We ran HSEsol+SOC on MoPtAl2 (space group P4/mmm, tetragonal) (-2% biaxial strain in the (001) plane) and found that its volume is 14.0 Å³ per atom.
We ran r²SCAN on AgInSTe (space group I2_12_12_1, orthorhombic) and found that its volume is 28.9 Å³ per atom.
When CsBaCO3F (space group P-6m2, hexagonal) is calculated with GGA-PBEsol, the volume is 19.3 Å³ per atom.
When VBiTe (space group Pmn2_1, orthorhombic) is calculated with GGA-PBEsol (remark: not the ground state), the volume is 24.4 Å³ per atom.